According to HSE06, the (100) surface of EuZn2Sn2 in P4/nmm (4.5 Å film) has a net magnetic moment μ of 1.43 Bohr magnetons per atom.
At the PBEsol level, a (1 1 1) slab of cubic NiRh3 in Pm-3m, #221 (film 4.3 angstroms in thickness) shows a net magnetic moment μ of 0.44 Bohr magnetons per atom.